LaAuPb (#186) was studied in HSE06 hybrid DFT, where its lowest optical phonon at the zone centre (negative if imaginary) equals 55.56 cm⁻¹.

TiNi2P2 (#139) was studied in DFT (PBEsol) (remark: without LO-TO splitting), where its highest zone-center phonon frequency equals 546 cm⁻¹.

KBrI2 (#194) was studied in DFT-LDA, where its mean electronic relative permittivity equals 4.113 and its long-wavelength refractive index (mean over directions) equals 2.028.

Within r2SCAN meta-GGA, Y3PBi2 (#164) (remark: without LO-TO splitting) is found to have a highest zone-center phonon frequency of 251 cm⁻¹.

In2Al2As3Sb (#160) (+2% uniaxial deformation along [1-100]) was studied in r2SCAN meta-GGA, where its lowest optical phonon at the zone centre (negative if imaginary) equals 31.61 cm⁻¹.

SrAg2PbS4 (#121) was studied in r2SCAN+SOC, where its density of states within about 0.2 eV of the Fermi level equals 0.554 states/eV per atom.

Y4CuZn (#123) was studied in r2SCAN meta-GGA, where its volume equals 25.9 Å³ per atom.

YZr2Rh3 (#123) was studied in HSE06 hybrid DFT, where its formation energy equals -0.99 eV per atom.

Within WC, MgCd3Se3S (#160) is found to have a hole mass (harmonic mean over directions) of 0.281 m_e and a highest zone-centre vibration of the computed cell of 326.3 cm⁻¹.

Within PET-OMAD-S (machine-learned potential), VRu2Zn (#123) is found to have an elastic constant C44 of 90.48 GPa, a Poisson's ratio (Hill average) of 0.317, a longitudinal speed of sound in a polycrystal of 5.912 km/s, a transverse speed of sound in a polycrystal of 3.058 km/s and an elastic Debye temperature of 432.9 K.

Sr3Ca3GeO8 (C2/m) (+3% biaxial strain in the (001) plane, other dimensions held) was studied in r2SCAN meta-GGA, where its static dielectric constant equals 20.9.

MgMn3SeTe3 (#5) was studied in HISS, where its mean electron effective mass equals 0.36 electron masses.

Within DFT (PBEsol), TiZn (#129) (keeping the TiAg lattice) is found to have a density of states within about 0.2 eV of the Fermi level of 0.877 states/eV per atom.

Within DFT (PBEsol), CsO (caesium peroxide) (#71) is found to have a calculated band gap of 1.71 eV.

Within DFT-LDA, Zr2InN (P63/mmc) (+1.5% biaxial strain in the (0001) plane) is found to have a density of states within about 0.2 eV of the Fermi level of 0.423 states/eV per atom, an energy relative to the unstrained cell of 5.897 meV/atom and a mean in-plane stress, positive in tension of 3.496 GPa.

AuCuF6 (#148) was studied in SG4 (remark: doubtful: the gap is so narrow that the bands may be crossed or inverted), where its calculated band gap equals 0.10 eV.